Task: estimate the DFT (r2SCAN) result for a (010) slab of ZnTi4N2 in Cmcm (outermost layer a half-occupied layer of Ti, subsurface Ti).
Answer: mean of the two principal surface stresses (tension positive) 0.4 N/m